Relaxed structures from a DFT study of the reaction B-O-H* + GaMe3 → B-O-GaMe2* + CH4 (next cycle's ligand exchange; following O-H* + BCl3 → O-BCl2* + HCl and then O-BCl2* + H2O → O-BCl(OH)* + HCl and then O-BCl(OH)* + H2O → O-B(OH)2* + HCl; the grafted B is bonded to one O of the surface) on α-cristobalite SiO2(101) with 4.9 single silanols per nm²

They can include metastable forms, forms that only their symmetry keeps from distorting, and reference structures, such as a clean host or a free molecule. Many lattices were held, and may come from another functional. Learned potentials proposed many of the starting structures, and made any amorphous part.

A slab (1 B, 3 C, 1 Ga, 26 H, 66 O and 32 Si atoms), relaxed in r2SCAN+rVV10 with the first 40 atoms held:
129
Lattice="12.8567 0 0 -2.0524 12.6918 0 0 0 27.5" pbc="T T F"
H 7.08 2.814 6
H 3.353 5.987 6
H -0.375 9.16 6
H 8.755 12.333 6
H 1.73 0.184 6.474
H 10.859 3.357 6.474
H 7.132 6.53 6.474
H 3.405 9.703 6.474
O 5.86 1.102 7.332
O 2.133 4.275 7.332
O 11.262 7.448 7.332
O 7.535 10.621 7.332
Si 6.589 2.542 7.355
Si 2.862 5.715 7.355
Si -0.866 8.888 7.355
Si 8.264 12.061 7.355
Si 2.254 0.294 7.843
O 9.266 0.518 7.774
Si 11.383 3.467 7.843
O 5.539 3.691 7.774
Si 7.656 6.64 7.843
O 1.812 6.864 7.774
Si 3.929 9.813 7.843
O 10.942 10.037 7.774
O 0 2.816 7.898
O 9.129 5.989 7.898
O 5.402 9.162 7.898
O 1.675 12.335 7.898
Si 5.232 0.017 8.345
O 2.383 1.84 8.29
Si 1.505 3.19 8.345
O 11.512 5.013 8.29
Si 10.634 6.363 8.345
O 7.785 8.186 8.29
Si 6.907 9.536 8.345
O 4.058 11.358 8.29
O 7.806 2.577 8.414
O 4.078 5.75 8.414
O 0.351 8.923 8.414
O 9.48 12.096 8.414
Si 9.11 1.723 8.848
Si 1.643 8.064 8.847
O 10.41 2.679 8.865
Si 5.378 4.893 8.86
O 6.681 5.849 8.866
O 2.954 9.012 8.872
Si 10.778 11.238 8.85
O -0.771 12.189 8.868
O 5.255 0.637 9.838
O 1.553 3.837 9.82
O 10.676 7.014 9.818
O 6.92 10.135 9.848
O 8.95 1.149 10.349
O 1.366 7.487 10.329
O 10.553 10.661 10.341
O 5.198 4.338 10.37
O 0.184 2.087 11.206
O 9.227 5.325 11.2
Si 4.634 0.351 11.299
Si 0.916 3.531 11.265
Si 10.019 6.737 11.259
O 5.523 8.481 11.349
Si 6.31 9.897 11.323
O 1.846 11.594 11.259
O -0.15 4.691 11.621
O 8.999 7.931 11.62
O 3.587 1.518 11.681
O 5.313 11.116 11.68
Si 1.917 7.603 11.841
Si 9.474 1.372 11.866
Si 5.683 4.5 11.912
O 3.394 6.967 11.9
Si 11.095 10.822 11.858
O -0.289 10.168 11.98
O 10.942 0.75 12.103
O 7.173 3.914 12.118
O 9.578 2.937 12.25
O 2.069 9.149 12.31
Si 1.239 10.535 12.322
O -1.608 12.373 12.277
O 5.808 0.385 12.41
Si 12.498 1.08 12.363
O 2.081 3.563 12.383
Si 8.718 4.299 12.354
O 5.762 6.055 12.365
O 11.187 6.722 12.379
Si 4.872 7.404 12.375
O 7.492 9.922 12.429
O 8.431 0.6 12.823
Si 3.376 2.681 12.799
O 4.67 3.653 12.846
Si -0.375 5.829 12.752
O 0.919 6.802 12.831
Si 8.807 9.042 12.786
O 10.082 10.039 12.843
Si 5.116 12.29 12.783
O -0.131 1.786 13.815
O 8.937 5.007 13.809
O 1.364 11.21 13.783
O 4.716 8.057 13.857
H 0.778 1.755 14.155
O 2.975 2.05 14.234
H 9.84 4.964 14.157
O -0.741 5.126 14.175
O 8.547 8.33 14.217
H -0.394 4.238 14.325
H 8.705 7.38 14.277
O 4.852 11.7 14.267
H 5.475 8.137 14.446
H 3.472 1.326 14.657
H 5.554 11.243 14.738
H 2.98 9.494 14.832
B 2.087 11.286 14.926
O 2.771 10.204 15.458
O 2.053 12.468 15.596
H 6.053 9.547 15.87
H 2.664 12.497 16.349
H 5.26 8.07 16.479
C 5.52 9.105 16.72
H 4.653 12.608 16.874
Ga 3.934 10.112 17.355
H 6.253 9.06 17.533
C 4.233 12.045 17.714
H 2.339 8.179 17.937
H 3.366 12.583 18.116
C 2.55 9.159 18.372
H 1.616 9.728 18.4
H 4.986 12.088 18.51
H 2.867 8.999 19.407

A slab (1 B, 3 C, 1 Ga, 26 H, 66 O and 32 Si atoms), relaxed in r2SCAN+rVV10 with the first 40 atoms held:
129
Lattice="12.8567 0 0 -2.0524 12.6918 0 0 0 27.5" pbc="T T F"
H 7.08 2.814 6
H 3.353 5.987 6
H -0.375 9.16 6
H 8.755 12.333 6
H 1.73 0.184 6.474
H 10.859 3.357 6.474
H 7.132 6.53 6.474
H 3.405 9.703 6.474
O 5.86 1.102 7.332
O 2.133 4.275 7.332
O 11.262 7.448 7.332
O 7.535 10.621 7.332
Si 6.589 2.542 7.355
Si 2.862 5.715 7.355
Si -0.866 8.888 7.355
Si 8.264 12.061 7.355
Si 2.254 0.294 7.843
O 9.266 0.518 7.774
Si 11.383 3.467 7.843
O 5.539 3.691 7.774
Si 7.656 6.64 7.843
O 1.812 6.864 7.774
Si 3.929 9.813 7.843
O 10.942 10.037 7.774
O 0 2.816 7.898
O 9.129 5.989 7.898
O 5.402 9.162 7.898
O 1.675 12.335 7.898
Si 5.232 0.017 8.345
O 2.383 1.84 8.29
Si 1.505 3.19 8.345
O 11.512 5.013 8.29
Si 10.634 6.363 8.345
O 7.785 8.186 8.29
Si 6.907 9.536 8.345
O 4.058 11.358 8.29
O 7.806 2.577 8.414
O 4.078 5.75 8.414
O 0.351 8.923 8.414
O 9.48 12.096 8.414
Si 9.108 1.719 8.857
O 10.408 2.678 8.865
Si 5.378 4.893 8.855
O 6.681 5.848 8.865
Si 1.65 8.066 8.854
O 2.954 9.021 8.867
Si 10.777 11.238 8.852
O -0.773 12.19 8.868
O 5.22 0.635 9.839
O 1.524 3.851 9.811
O 10.66 7.005 9.824
O 6.948 10.176 9.821
O 10.549 10.664 10.344
O 8.939 1.155 10.363
O 5.19 4.332 10.36
O 1.455 7.497 10.355
O 0.106 2.157 11.227
O 9.183 5.35 11.232
O 5.447 8.539 11.226
Si 4.591 0.434 11.313
Si 0.856 3.595 11.25
Si 9.977 6.762 11.259
Si 6.255 9.946 11.251
O 1.74 11.713 11.352
O -0.192 4.785 11.575
O 8.96 7.973 11.585
O 5.254 11.173 11.55
O 3.594 1.656 11.655
Si 9.41 1.373 11.901
Si 5.653 4.556 11.898
Si 1.917 7.697 11.895
Si 11.041 10.86 11.874
O 3.395 7.101 12.145
O -0.35 10.215 12.064
O 10.889 0.787 12.169
O 7.122 3.942 12.161
O 9.501 2.942 12.278
O 5.783 6.128 12.263
O 2.024 9.257 12.302
O -1.671 12.421 12.261
O 5.787 0.451 12.401
Si 12.448 1.133 12.384
O 2.018 3.662 12.365
Si 8.67 4.319 12.382
O 11.131 6.774 12.396
Si 4.939 7.5 12.369
O 7.401 9.948 12.393
Si 1.171 10.626 12.409
Si -0.407 5.898 12.735
Si 8.724 9.084 12.742
Si 5.048 12.261 12.738
O 8.363 0.579 12.843
Si 3.322 2.795 12.787
O 0.867 6.893 12.832
O 9.993 10.083 12.838
O 4.597 3.797 12.855
O -0.131 1.824 13.834
O 8.904 5.023 13.839
O 5.157 8.204 13.829
O 1.272 11.21 13.901
H 0.8 1.828 14.122
O -0.751 5.164 14.149
O 4.802 11.484 14.14
O 2.912 2.151 14.206
H 9.813 4.974 14.172
H 6.069 8.184 14.158
O 8.377 8.339 14.15
H 4.959 10.531 14.158
H -0.383 4.282 14.29
H 8.708 7.439 14.263
H 3.465 1.417 14.601
H 6.26 2.518 14.91
B 1.956 11.628 15.009
O 4.288 0.225 15.272
H 6.22 4.228 15.381
C 6.06 3.208 15.731
H 2.142 9.809 15.82
H 5.018 3.112 16.045
O 2.319 10.735 16.008
H 7.519 0.409 16.151
H 6.735 3.006 16.564
Ga 5.116 0.351 16.966
C 7.025 0.049 17.053
H 5.157 11.667 17.126
H 3.196 1.743 17.833
H 7.452 0.54 17.93
C 3.745 0.888 18.234
H 3.034 0.068 18.36
H 4.153 1.151 19.211

A slab (1 B, 3 C, 1 Ga, 26 H, 66 O and 32 Si atoms), relaxed in r2SCAN+rVV10 with the first 40 atoms held:
129
Lattice="12.8567 0 0 -2.0524 12.6918 0 0 0 27.5" pbc="T T F"
H 7.08 2.814 6
H 3.353 5.987 6
H -0.375 9.16 6
H 8.755 12.333 6
H 1.73 0.184 6.474
H 10.859 3.357 6.474
H 7.132 6.53 6.474
H 3.405 9.703 6.474
O 5.86 1.102 7.332
O 2.133 4.275 7.332
O 11.262 7.448 7.332
O 7.535 10.621 7.332
Si 6.589 2.542 7.355
Si 2.862 5.715 7.355
Si -0.866 8.888 7.355
Si 8.264 12.061 7.355
Si 2.254 0.294 7.843
O 9.266 0.518 7.774
Si 11.383 3.467 7.843
O 5.539 3.691 7.774
Si 7.656 6.64 7.843
O 1.812 6.864 7.774
Si 3.929 9.813 7.843
O 10.942 10.037 7.774
O 0 2.816 7.898
O 9.129 5.989 7.898
O 5.402 9.162 7.898
O 1.675 12.335 7.898
Si 5.232 0.017 8.345
O 2.383 1.84 8.29
Si 1.505 3.19 8.345
O 11.512 5.013 8.29
Si 10.634 6.363 8.345
O 7.785 8.186 8.29
Si 6.907 9.536 8.345
O 4.058 11.358 8.29
O 7.806 2.577 8.414
O 4.078 5.75 8.414
O 0.351 8.923 8.414
O 9.48 12.096 8.414
Si 9.111 1.723 8.846
Si 10.773 11.237 8.849
O 10.41 2.679 8.863
Si 5.378 4.893 8.86
O 6.681 5.847 8.864
Si 1.645 8.066 8.85
O 2.955 9.014 8.871
O -0.771 12.182 8.868
O 1.55 3.836 9.818
O 10.691 7.016 9.814
O 6.934 10.131 9.846
O 5.263 0.601 9.86
O 8.95 1.154 10.345
O 1.387 7.507 10.345
O 10.497 10.667 10.332
O 5.19 4.339 10.369
O 0.197 2.066 11.2
O 9.225 5.321 11.171
Si 10.021 6.73 11.246
Si 4.633 0.311 11.319
Si 0.919 3.516 11.263
O 5.51 8.47 11.317
Si 6.315 9.875 11.313
O 1.8 11.577 11.264
O -0.152 4.671 11.623
O 9 7.924 11.595
O 3.619 1.504 11.704
O 5.321 11.105 11.653
Si 11.043 10.809 11.846
Si 9.473 1.388 11.86
Si 5.682 4.505 11.907
Si 1.905 7.615 11.87
O -0.349 10.124 11.903
O 3.388 7.004 11.969
O 10.936 0.757 12.092
O 7.174 3.919 12.099
O 9.583 2.951 12.247
Si 8.717 4.309 12.336
Si 1.144 10.532 12.31
O -1.628 12.354 12.279
Si 12.494 1.072 12.363
O 2.095 3.556 12.367
O 5.758 6.059 12.359
O 11.18 6.702 12.373
Si 4.888 7.42 12.39
O 2.012 9.163 12.37
O 7.475 9.875 12.436
O 5.779 0.264 12.471
O 8.398 0.639 12.798
Si 3.385 2.68 12.804
O 4.678 3.655 12.847
Si -0.385 5.807 12.753
O 0.903 6.788 12.832
Si 8.796 9.007 12.786
O 10.052 10.027 12.847
Si 5.158 12.255 12.777
O -0.125 1.797 13.801
O 8.93 5.039 13.781
O 1.145 11.233 13.776
O 4.792 8.102 13.861
H 0.775 1.743 14.161
O 2.979 2.068 14.244
H 9.823 4.974 14.153
O -0.756 5.102 14.172
H 8.692 7.291 14.215
O 8.572 8.249 14.197
H -0.422 4.208 14.32
O 5.179 11.609 14.274
H 5.576 8.295 14.391
H 2.901 9.537 14.523
H 4.447 11.007 14.543
H 8.376 11.974 14.558
H 3.483 1.345 14.662
B 2.083 11.35 14.751
O 2.988 10.351 15.042
H 10.013 0.858 15.252
O 2.154 12.527 15.434
C 8.049 12.483 15.47
H 6.938 9.184 15.799
Ga 6.379 11.694 16.141
H 2.873 12.578 16.082
H 8.843 12.359 16.213
H 5.246 9.377 16.365
H 6.726 0.931 16.45
C 6.273 9.744 16.464
C 7.088 0.119 17.093
H 4.192 12.202 17.445
H 6.586 9.511 17.487
H 7.507 0.597 17.984

A slab (1 B, 3 C, 1 Ga, 26 H, 66 O and 32 Si atoms), relaxed in r2SCAN+rVV10 with the first 40 atoms held:
129
Lattice="12.8567 0 0 -2.0524 12.6918 0 0 0 27.5" pbc="T T F"
H 7.08 2.814 6
H 3.353 5.987 6
H -0.375 9.16 6
H 8.755 12.333 6
H 1.73 0.184 6.474
H 10.859 3.357 6.474
H 7.132 6.53 6.474
H 3.405 9.703 6.474
O 5.86 1.102 7.332
O 2.133 4.275 7.332
O 11.262 7.448 7.332
O 7.535 10.621 7.332
Si 6.589 2.542 7.355
Si 2.862 5.715 7.355
Si -0.866 8.888 7.355
Si 8.264 12.061 7.355
Si 2.254 0.294 7.843
O 9.266 0.518 7.774
Si 11.383 3.467 7.843
O 5.539 3.691 7.774
Si 7.656 6.64 7.843
O 1.812 6.864 7.774
Si 3.929 9.813 7.843
O 10.942 10.037 7.774
O 0 2.816 7.898
O 9.129 5.989 7.898
O 5.402 9.162 7.898
O 1.675 12.335 7.898
Si 5.232 0.017 8.345
O 2.383 1.84 8.29
Si 1.505 3.19 8.345
O 11.512 5.013 8.29
Si 10.634 6.363 8.345
O 7.785 8.186 8.29
Si 6.907 9.536 8.345
O 4.058 11.358 8.29
O 7.806 2.577 8.414
O 4.078 5.75 8.414
O 0.351 8.923 8.414
O 9.48 12.096 8.414
Si 9.107 1.726 8.831
O 10.413 2.673 8.866
Si 5.38 4.892 8.855
O 6.681 5.851 8.863
Si 1.647 8.065 8.851
O 2.955 9.017 8.87
Si 10.774 11.236 8.854
O -0.772 12.185 8.869
O 1.553 3.789 9.842
O 10.698 7.018 9.815
O 6.916 10.161 9.838
O 5.262 0.602 9.859
O 8.884 1.141 10.308
O 1.419 7.496 10.347
O 10.522 10.665 10.344
O 5.213 4.317 10.353
O 9.326 5.25 11.161
Si 4.648 0.311 11.327
O 0.255 2.049 11.329
Si 0.983 3.494 11.322
Si 10.063 6.688 11.254
O 5.556 8.426 11.256
Si 6.323 9.851 11.305
O 1.817 11.576 11.273
O 8.999 7.837 11.632
O 3.642 1.496 11.742
O -0.088 4.655 11.669
O 5.292 11.015 11.747
Si 9.485 1.324 11.791
O 10.935 0.633 11.892
Si 5.748 4.476 11.878
Si 1.954 7.608 11.867
O -0.317 10.118 11.926
Si 11.062 10.773 11.865
O 7.242 3.883 12.04
O 3.437 6.995 11.982
O 9.639 2.869 12.229
Si 8.787 4.24 12.316
O 5.834 6.034 12.311
Si 4.957 7.385 12.349
Si 1.183 10.522 12.321
Si 12.437 1.011 12.369
O 2.17 3.556 12.411
O 11.231 6.693 12.371
O 2.063 9.159 12.353
O 7.508 9.856 12.4
O -1.657 12.305 12.36
O 5.811 0.259 12.462
O 8.449 0.568 12.757
O 4.758 3.648 12.833
Si -0.331 5.812 12.772
O 0.956 6.795 12.843
Si 8.798 8.96 12.782
O 10.084 9.94 12.844
Si 5.169 12.234 12.801
Si 3.462 2.675 12.855
O 12.46 1.744 13.819
O 8.994 4.958 13.766
O 4.952 8.079 13.824
O 1.214 11.192 13.799
H 9.889 4.899 14.134
O -0.708 5.143 14.208
O 8.475 8.248 14.204
O 3.172 2.113 14.327
H 6.944 2.186 14.272
H 8.708 7.314 14.285
H 5.802 8.197 14.266
H -0.282 4.304 14.421
H 3.04 9.511 14.436
O 5.222 11.735 14.357
H 12.059 1.278 14.563
H 10.086 0.389 14.739
H 3.624 1.341 14.703
H 4.56 11.075 14.668
B 2.158 11.279 14.773
O 3.096 10.292 15.006
C 6.981 2.105 15.361
O 2.205 12.415 15.52
H 5.957 2.204 15.732
H 7.541 2.978 15.716
C 9.826 0.273 15.795
Ga 7.862 0.452 15.992
H 8.145 11.996 16.139
H 2.912 12.423 16.182
H 10.331 1.057 16.372
H 4.628 11.1 17.147
C 4.906 12.118 17.44
H 4.014 12.617 17.84
H 5.591 12.013 18.287

A slab (1 B, 3 C, 1 Ga, 26 H, 66 O and 32 Si atoms), relaxed in r2SCAN+rVV10 with the first 40 atoms held:
129
Lattice="12.8567 0 0 -2.0524 12.6918 0 0 0 27.5" pbc="T T F"
H 7.08 2.814 6
H 3.353 5.987 6
H -0.375 9.16 6
H 8.755 12.333 6
H 1.73 0.184 6.474
H 10.859 3.357 6.474
H 7.132 6.53 6.474
H 3.405 9.703 6.474
O 5.86 1.102 7.332
O 2.133 4.275 7.332
O 11.262 7.448 7.332
O 7.535 10.621 7.332
Si 6.589 2.542 7.355
Si 2.862 5.715 7.355
Si -0.866 8.888 7.355
Si 8.264 12.061 7.355
Si 2.254 0.294 7.843
O 9.266 0.518 7.774
Si 11.383 3.467 7.843
O 5.539 3.691 7.774
Si 7.656 6.64 7.843
O 1.812 6.864 7.774
Si 3.929 9.813 7.843
O 10.942 10.037 7.774
O 0 2.816 7.898
O 9.129 5.989 7.898
O 5.402 9.162 7.898
O 1.675 12.335 7.898
Si 5.232 0.017 8.345
O 2.383 1.84 8.29
Si 1.505 3.19 8.345
O 11.512 5.013 8.29
Si 10.634 6.363 8.345
O 7.785 8.186 8.29
Si 6.907 9.536 8.345
O 4.058 11.358 8.29
O 7.806 2.577 8.414
O 4.078 5.75 8.414
O 0.351 8.923 8.414
O 9.48 12.096 8.414
Si 9.109 1.721 8.846
Si 5.383 4.895 8.849
Si 1.647 8.066 8.849
Si 10.772 11.235 8.848
O 10.41 2.676 8.863
O 6.68 5.854 8.864
O 2.954 9.017 8.87
O -0.773 12.183 8.869
O 1.528 3.799 9.847
O 10.684 7.038 9.801
O 6.923 10.157 9.837
O 5.261 0.615 9.857
O 8.928 1.137 10.334
O 5.222 4.316 10.345
O 1.423 7.488 10.344
O 10.501 10.637 10.321
O 9.307 5.272 11.153
Si 10.043 6.711 11.235
O 1.836 11.551 11.224
Si 4.664 0.284 11.321
O 0.209 2.044 11.284
Si 0.936 3.489 11.32
O 5.543 8.465 11.288
Si 6.328 9.885 11.311
O 8.982 7.859 11.616
O -0.104 4.653 11.734
O 5.324 11.078 11.715
Si 9.477 1.336 11.844
O 3.62 1.44 11.765
Si 11.07 10.753 11.827
Si 5.759 4.494 11.864
Si 1.961 7.601 11.862
O -0.311 10.084 11.857
O 10.931 0.659 12.021
O 3.443 6.987 11.982
O 7.242 3.896 12.064
O 9.641 2.896 12.227
Si 8.791 4.263 12.319
O 5.836 6.049 12.297
O 11.229 6.73 12.326
O 2.071 9.153 12.342
Si 1.18 10.503 12.264
O -1.612 12.296 12.266
Si 12.468 0.992 12.371
O 2.137 3.498 12.411
Si 4.956 7.401 12.361
O 7.517 9.882 12.403
O 5.8 0.256 12.472
O 8.413 0.619 12.808
Si 3.469 2.672 12.802
O 4.743 3.652 12.79
Si -0.356 5.855 12.794
O 0.965 6.796 12.846
Si 8.8 8.977 12.777
O 10.101 9.943 12.832
Si 5.165 12.234 12.848
O 1.168 11.203 13.728
O 9.006 4.99 13.763
O 12.574 1.613 13.866
O 4.936 8.055 13.851
H 9.897 4.924 14.143
O 8.489 8.259 14.197
H 0.59 1.672 14.27
O 3.257 2.137 14.341
O -0.806 5.313 14.252
H 8.724 7.326 14.277
H 5.783 8.197 14.292
O 5.18 11.68 14.358
H 3.623 1.268 14.631
H 2.873 9.487 14.579
H 4.536 11.015 14.646
B 2.068 11.295 14.738
H 1.783 4.812 14.819
H -0.136 4.909 14.827
H 4.884 5.343 15.078
O 2.928 10.295 15.108
H 5.881 3.918 15.42
O 2.107 12.492 15.4
H 0.899 3.579 15.789
C 1.694 4.333 15.8
C 5.067 4.543 15.799
H 2.746 12.545 16.119
Ga 3.448 3.491 16.189
H 1.442 5.1 16.539
H 5.418 5.005 16.729
H 2.823 1.247 17.344
C 3.54 2.049 17.53
H 4.545 1.62 17.604
H 3.308 2.47 18.514

A slab (1 B, 3 C, 1 Ga, 26 H, 66 O and 32 Si atoms), relaxed in r2SCAN+rVV10 with the first 40 atoms held:
129
Lattice="12.8567 0 0 -2.0524 12.6918 0 0 0 27.5" pbc="T T F"
H 7.08 2.814 6
H 3.353 5.987 6
H -0.375 9.16 6
H 8.755 12.333 6
H 1.73 0.184 6.474
H 10.859 3.357 6.474
H 7.132 6.53 6.474
H 3.405 9.703 6.474
O 5.86 1.102 7.332
O 2.133 4.275 7.332
O 11.262 7.448 7.332
O 7.535 10.621 7.332
Si 6.589 2.542 7.355
Si 2.862 5.715 7.355
Si -0.866 8.888 7.355
Si 8.264 12.061 7.355
Si 2.254 0.294 7.843
O 9.266 0.518 7.774
Si 11.383 3.467 7.843
O 5.539 3.691 7.774
Si 7.656 6.64 7.843
O 1.812 6.864 7.774
Si 3.929 9.813 7.843
O 10.942 10.037 7.774
O 0 2.816 7.898
O 9.129 5.989 7.898
O 5.402 9.162 7.898
O 1.675 12.335 7.898
Si 5.232 0.017 8.345
O 2.383 1.84 8.29
Si 1.505 3.19 8.345
O 11.512 5.013 8.29
Si 10.634 6.363 8.345
O 7.785 8.186 8.29
Si 6.907 9.536 8.345
O 4.058 11.358 8.29
O 7.806 2.577 8.414
O 4.078 5.75 8.414
O 0.351 8.923 8.414
O 9.48 12.096 8.414
Si 9.107 1.722 8.843
Si 1.648 8.066 8.848
Si 10.773 11.237 8.85
O 10.411 2.674 8.866
Si 5.381 4.894 8.853
O 6.681 5.85 8.865
O 2.955 9.018 8.87
O -0.771 12.183 8.87
O 1.54 3.808 9.837
O 10.695 7.013 9.818
O 6.922 10.156 9.837
O 5.271 0.609 9.856
O 8.897 1.138 10.326
O 1.426 7.495 10.344
O 10.51 10.662 10.335
O 5.207 4.32 10.353
O 0.221 2.03 11.243
O 9.299 5.26 11.168
O 1.849 11.552 11.248
Si 4.677 0.287 11.323
Si 0.94 3.478 11.297
Si 10.051 6.689 11.256
O 5.567 8.44 11.286
Si 6.33 9.871 11.31
O 9.002 7.851 11.633
O 3.634 1.451 11.741
O -0.115 4.633 11.699
O 5.313 11.052 11.723
Si 9.474 1.32 11.825
Si 11.072 10.769 11.845
O 10.936 0.651 11.941
Si 5.744 4.482 11.875
Si 1.962 7.603 11.863
O -0.308 10.107 11.877
O 3.446 6.995 11.983
O 7.228 3.877 12.054
O 9.631 2.876 12.231
Si 12.457 1.005 12.344
Si 8.775 4.24 12.321
O 5.826 6.032 12.326
Si 1.187 10.509 12.289
O -1.624 12.306 12.324
O 2.137 3.509 12.387
O 11.219 6.682 12.374
Si 4.96 7.395 12.37
O 2.062 9.149 12.361
O 7.525 9.88 12.396
O 5.818 0.264 12.469
O 8.439 0.581 12.804
Si 3.454 2.669 12.79
O 4.741 3.637 12.817
Si -0.339 5.815 12.784
O 0.957 6.783 12.823
Si 8.807 8.978 12.781
O 10.105 9.946 12.841
Si 5.171 12.219 12.848
O 12.52 1.726 13.794
O 8.973 4.953 13.775
O 4.95 8.073 13.85
O 1.178 11.203 13.757
H 9.854 4.866 14.168
O -0.709 5.209 14.245
O 8.483 8.275 14.206
O 3.178 2.083 14.293
H 8.73 7.347 14.302
H 5.801 8.239 14.273
H 2.406 5.21 14.422
O 5.182 11.673 14.36
H 0.309 1.459 14.456
H 3.605 1.25 14.607
H -0.148 4.513 14.607
H 2.869 9.497 14.643
H 4.539 11.011 14.657
B 2.076 11.312 14.767
H 4.005 5.389 15.148
O 2.934 10.316 15.153
C 2.97 5.099 15.351
O 2.118 12.523 15.407
H 0.239 2.914 16.131
Ga 2.868 3.287 16.127
H 2.558 5.823 16.063
H 2.795 12.615 16.087
H 5.296 2.453 16.41
H 1.126 1.415 16.479
C 1.119 2.502 16.635
C 4.447 2.584 17.091
H 4.24 1.634 17.593
H 0.957 2.648 17.708
H 4.772 3.29 17.862

A slab (1 B, 2 C, 1 Ga, 22 H, 66 O and 32 Si atoms), relaxed in r2SCAN+rVV10 with the first 40 atoms held:
124
Lattice="12.8567 0 0 -2.0524 12.6918 0 0 0 27.5" pbc="T T F"
H 7.08 2.814 6
H 3.353 5.987 6
H -0.375 9.16 6
H 8.755 12.333 6
H 1.73 0.184 6.474
H 10.859 3.357 6.474
H 7.132 6.53 6.474
H 3.405 9.703 6.474
O 5.86 1.102 7.332
O 2.133 4.275 7.332
O 11.262 7.448 7.332
O 7.535 10.621 7.332
Si 6.589 2.542 7.355
Si 2.862 5.715 7.355
Si -0.866 8.888 7.355
Si 8.264 12.061 7.355
Si 2.254 0.294 7.843
O 9.266 0.518 7.774
Si 11.383 3.467 7.843
O 5.539 3.691 7.774
Si 7.656 6.64 7.843
O 1.812 6.864 7.774
Si 3.929 9.813 7.843
O 10.942 10.037 7.774
O 0 2.816 7.898
O 9.129 5.989 7.898
O 5.402 9.162 7.898
O 1.675 12.335 7.898
Si 5.232 0.017 8.345
O 2.383 1.84 8.29
Si 1.505 3.19 8.345
O 11.512 5.013 8.29
Si 10.634 6.363 8.345
O 7.785 8.186 8.29
Si 6.907 9.536 8.345
O 4.058 11.358 8.29
O 7.806 2.577 8.414
O 4.078 5.75 8.414
O 0.351 8.923 8.414
O 9.48 12.096 8.414
Si 9.111 1.723 8.846
Si 10.773 11.236 8.849
O 10.41 2.679 8.864
Si 5.378 4.891 8.856
O 6.679 5.849 8.865
Si 1.648 8.066 8.852
O 2.955 9.018 8.87
O -0.771 12.182 8.869
O 5.258 0.616 9.845
O 1.559 3.832 9.822
O 10.692 7.013 9.817
O 6.897 10.165 9.84
O 8.959 1.15 10.348
O 10.492 10.658 10.33
O 5.193 4.311 10.353
O 1.428 7.501 10.352
O 0.217 2.064 11.208
O 9.229 5.313 11.171
Si 4.64 0.341 11.309
Si 0.936 3.515 11.271
Si 10.028 6.719 11.25
O 5.527 8.471 11.296
Si 6.312 9.887 11.318
O 1.837 11.593 11.298
O -0.138 4.67 11.626
O 9.005 7.908 11.61
O 3.614 1.525 11.679
Si 11.062 10.792 11.836
O 5.307 11.075 11.768
Si 9.499 1.385 11.857
Si 5.693 4.484 11.886
Si 1.929 7.628 11.883
O -0.326 10.123 11.869
O 3.415 7.029 12.039
O 10.959 0.753 12.094
O 7.183 3.887 12.081
O 9.605 2.947 12.243
Si 8.721 4.295 12.331
O 5.796 6.045 12.297
Si 1.152 10.547 12.331
O -1.615 12.337 12.268
O 5.83 0.363 12.41
Si 12.52 1.059 12.362
O 2.098 3.556 12.39
O 11.187 6.693 12.377
Si 4.943 7.412 12.382
O 2.024 9.176 12.372
O 7.506 9.902 12.403
O 8.448 0.628 12.816
Si 3.395 2.675 12.813
O 4.68 3.666 12.838
Si -0.367 5.81 12.753
O 0.916 6.795 12.831
Si 8.801 9.013 12.777
O 10.083 9.999 12.848
Si 5.155 12.306 12.804
O -0.099 1.755 13.815
O 8.926 5.018 13.78
O 1.113 11.214 13.803
O 4.995 8.07 13.868
H 9.819 4.949 14.149
H 0.808 1.708 14.161
O 3.034 2.026 14.242
H 6.594 2.278 14.21
O -0.733 5.111 14.178
O 8.476 8.282 14.19
H -0.372 4.231 14.34
H 8.717 7.35 14.267
H 5.863 8.178 14.277
O 5.065 11.803 14.369
H 2.823 9.547 14.481
H 4.484 11.015 14.55
H 3.558 1.262 14.602
B 2.152 11.429 14.688
O 3.02 10.362 14.961
O 2.399 12.628 15.213
C 6.599 2.195 15.298
H 7.573 2.524 15.667
H 5.838 2.883 15.679
Ga 6.19 0.389 15.891
H 4.228 11.022 17.384
C 4.59 12.047 17.473
H 5.673 12.028 17.619
H 4.139 12.495 18.362
